DFT results

The initial uptake of HfCl4 after the inhibitor diethyl disulfide (100 Pa; a full layer wherever it stays) on clean Ru(0001) vs. amorphous HfO2 with 6.7 OH/nm² (precursor partial pressure 10 Pa) was studied in transition-state theory on r2SCAN+rVV10 (no better than guessing on published processes) (remark: this method missed its lab check on sticking probabilities; first steps on ideal surfaces, not a film's selectivity; one patch of a glass that a learned potential made; this approach missed its lab check on selectivity; uptake on HfO2 may be too high; uptake on Ru(0001) is rough), where its log10 of the uptake rate on Ru(0001) over that on HfO2 (150 °C) equals -7.2.